DFT results

FeMn4Ti5 (#123)
functional: DFT-PBEsol
density of states N(E) averaged over approximately E_F ± 0.2 eV: 0.994 states/eV per atom
spin polarization ratio near the Fermi energy: -4.10 %
arithmetic mean of the Voigt and Reuss shear moduli: 72.27 GPa
Young's modulus E in the Hill approximation: 189.6 GPa
elastic constant C11: 325.3 GPa
elastic constant C12: 88.95 GPa

NbPtCu (P-6m2)
functional: BEEF-vdW
density of states N(E) averaged over approximately E_F ± 0.2 eV: 0.702 states/eV per atom
average Fermi velocity: 4.841 10⁵ m/s

Al3Ag (100) (#59), thickness t = 5.8 Å
functional: DFT-r2SCAN
density of states N(E) averaged over approximately E_F ± 0.2 eV: 0.283 states/eV per atom

Ti5In4Al (P4/mmm), (101) surface, 8.7 Å film
functional: DFT (LDA)
density of states N(E) averaged over approximately E_F ± 0.2 eV: 1.150 states/eV per atom

CuAgBa2 (010) (#11), thickness t = 6.9 Å
functional: DFT-r2SCAN
density of states N(E) averaged over approximately E_F ± 0.2 eV: 0.791 states/eV per atom

ZnRu2W (110) (#123), thickness t = 8.6 Å
functional: vdW-DF3-opt1
density of states N(E) averaged over approximately E_F ± 0.2 eV: 0.669 states/eV per atom

Cu8Pt2Rh (001) (#12), thickness t = 11.1 Å
functional: r2SCAN+rVV10
density of states N(E) averaged over approximately E_F ± 0.2 eV: 0.464 states/eV per atom

ZnIrZr2 (#11)
functional: DFT-PBEsol
density of states N(E) averaged over approximately E_F ± 0.2 eV: 0.511 states/eV per atom

Cs2Po5 (C2/m)
functional: vdW-DF-C09
density of states N(E) averaged over approximately E_F ± 0.2 eV: 0.125 states/eV per atom

IrCo4Ni3 (P3m1)
functional: DFT-r2SCAN
density of states N(E) averaged over approximately E_F ± 0.2 eV: 0.957 states/eV per atom
spin polarization ratio near the Fermi energy: -59.73 %
arithmetic mean of the Voigt and Reuss shear moduli: 106.2 GPa
Young's modulus E in the Hill approximation: 275.5 GPa
elastic constant C11: 405.9 GPa
elastic constant C12: 172.8 GPa

Ga2BaSi2 (#63)
functional: DFT-PBEsol
density of states N(E) averaged over approximately E_F ± 0.2 eV: 0.178 states/eV per atom
arithmetic mean of the Voigt and Reuss shear moduli: 34.45 GPa
Young's modulus E in the Hill approximation: 86.56 GPa
ν_H: 0.256
speed of sound (longitudinal, polycrystalline): 4.599 km/s
shear sound speed (polycrystalline): 2.633 km/s

AlYSi, (110)-cut slab, slab thickness of about 7 Å, surface indexed in the ordered cell
functional: DFT-HSE06
density of states N(E) averaged over approximately E_F ± 0.2 eV: 0.354 states/eV per atom

Pb3Au (101) (#121), thickness t = 8.0 Å
functional: DFT (LDA)
remark: doubtful
density of states N(E) averaged over approximately E_F ± 0.2 eV: 0.450 states/eV per atom

Mn2WTa3, (101)-cut slab, ~12 Å slab cut parallel to {310} of the cubic parent structure, with Co occupying the outermost Mn sites
functional: DFT-r2SCAN
remark: doubtful: a missing or small moment may come from starting with too little spin, or none
density of states N(E) averaged over approximately E_F ± 0.2 eV: 0.731 states/eV per atom

Zr5S2 (C2/c), (001) surface, 6.4 Å film
functional: DFT (LDA)
density of states N(E) averaged over approximately E_F ± 0.2 eV: 0.885 states/eV per atom

Al4NiRh2Ru (110) (#99), thickness t = 10.5 Å
functional: DFT-r2SCAN
density of states N(E) averaged over approximately E_F ± 0.2 eV: 0.359 states/eV per atom

In4ZnCa, (110)-cut slab, slab thickness of about 13 Å, indexed in the ordered cell, Ca atoms nearest the surface replaced with Sr
functional: DFT-r2SCAN
remark: doubtful
density of states N(E) averaged over approximately E_F ± 0.2 eV: 0.370 states/eV per atom

AuNiPd2 (110) (#123), thickness t = 3.9 Å
functional: GAM
density of states N(E) averaged over approximately E_F ± 0.2 eV: 1.467 states/eV per atom
spin polarization ratio near the Fermi energy: -78.16 %
largest on-site spin moment: 0.997 μB

Pt2MnZr (100) (#139), thickness t = 6.0 Å
functional: mBEEF
density of states N(E) averaged over approximately E_F ± 0.2 eV: 0.711 states/eV per atom
spin polarization ratio near the Fermi energy: -11.98 %
largest on-site spin moment: 4.430 μB

In2AuPd8 (001) (#71), thickness t = 18.0 Å
functional: HISS
density of states N(E) averaged over approximately E_F ± 0.2 eV: 0.268 states/eV per atom

Al3Au2Ba (110) (#12), thickness t = 8.4 Å
functional: DFT-PBEsol
density of states N(E) averaged over approximately E_F ± 0.2 eV: 0.517 states/eV per atom

AlCuCoIr, (110)-cut slab, ~8 Å thick, outermost Al replaced by Ga
functional: HSE03
density of states N(E) averaged over approximately E_F ± 0.2 eV: 0.393 states/eV per atom
spin polarization ratio near the Fermi energy: -3.69 %
largest on-site spin moment: 2.058 μB

NiRhY3 (010) (#11), thickness t = 5.9 Å
functional: DFT-HSE06
density of states N(E) averaged over approximately E_F ± 0.2 eV: 0.474 states/eV per atom

ZnSc6Se5 (010) (#12), thickness t = 17.2 Å
functional: DFT-HSE06
density of states N(E) averaged over approximately E_F ± 0.2 eV: 0.325 states/eV per atom